First-principles data

Calculations on AlInMnNi intermetallic (space group P4mm, no. 99) (1/1 superlattice) with DFT (PBE) yield a magnetic moment of 0.66 μB/atom.
With revPBE, we obtain for Co₂Pt₃Ni₃ intermetallic (space group Pmmm, no. 47) a magnetic moment of 0.90 μB/atom.
Calculations on gadolinium scandate (space group P3m1, no. 156) (3/3 superlattice) with B3LYP+D3(BJ)-ATM yield a magnetic moment of 1.40 μB/atom.
With revTPSS, we obtain for Ni4Co (space group I4/m) a magnetic moment of 0.85 μB/atom.
With PBE+D3(BJ), we obtain for a sheet of SSeV (bilayer, 0° twist, Se atop V) a magnetic moment of 0.18 μB/atom.
Calculations on a sheet of cobalt(II) bromide with vdW-DF2 yield a magnetic moment of 1.00 μB/atom.
Calculations on Sr2ScReO6 (space group Fm-3m) with WC (remark: doubtful) yield a magnetic moment of 0.06 μB/atom.
Calculations on Al₂CuNi₂RuTi₂ (space group P4mm, no. 99) (1/1 superlattice) with r2SCAN meta-GGA yield a magnetic moment of 0.07 μB/atom.
Calculations on Ag4CoCuSn2 (space group Pm) (1 + 1 superlattice) with DFT (PBEsol) yield a magnetic moment of 0.08 μB/atom.
With DFT (PBE), we obtain for CoRuO₃ (cobalt ruthenium oxide) (space group R3c, no. 161) (remark: not the ground state) a magnetic moment of 0.46 μB/atom.
With DFT (PBE), we obtain for PtNiCu intermetallic (space group P3m1, no. 156) a magnetic moment of 0.22 μB/atom.
With LDA (VWN), we obtain for CoCu intermetallic (space group P4/mmm, no. 123) (3/3 superlattice) a magnetic moment of 0.79 μB/atom.
Calculations on bcc iron with r2SCAN meta-GGA yield a magnetic moment of 2.65 μB/atom. In experiments on it, the saturation moment per atom is 2.2 μB (bcc, 0 K).
With DFT (PBEsol), we obtain for GdC (space group Fm-3m) a magnetic moment of 3.44 μB/atom.
With DFT (PBE), we obtain for Ti₂FeNiSn₂ intermetallic (space group P-4m2, no. 115) (1/1 superlattice) a magnetic moment of 0.27 μB/atom.
With HSE06 hybrid DFT, we obtain for 2H-barium manganite (space group P6₃/mmc, no. 194) (remark: not the ground state) a magnetic moment of 0.60 μB/atom.